Within r2SCAN, Mg14CuSb [P-6m2] is found to have an avg. Bader charge (Cu) of -2.88 e and an avg. Bader charge (Sb) of -2.71 e.